[r2SCAN+D4] Cd4Sb2Se [P-6m2, hexagonal]: near-Fermi-level density of states (DOS, window half-width ≈ 0.2 eV) = 0.132 states/eV per atom
[r²SCAN] Pb2Pd [I4/mcm, tetragonal], +4.5% (001) biaxial strain, out-of-plane dimension fixed: near-Fermi-level density of states (DOS, window half-width ≈ 0.2 eV) = 0.540 states/eV per atom, energy difference ΔE with respect to the unstrained lattice = 43.52 meV/atom, ⟨σ∥⟩ (tension positive) = 5.784 GPa